DFT results

| crystal | case | theory | remark | frozen-geometry removal energy E$_{rem}$ of neutral HfCl [eV] |
|---|---|---|---|---|
| OH-covered amorphous HfO$_2$ (6.7 nm⁻²) whose OH was then replaced by Cl at 0.8 nm⁻² | recoil ejection of HfCl from the surface, 1.19 nm² cell, 0 K, initial velocity along the outward normal given to the whole HfCl unit, which is anchored by 6 Hf-O bonds and whose Hf sits 2.19 Å below the top atom | HSE06 on r2SCAN geometries | not checked against measurements; a learned potential made the glass | 20.87 |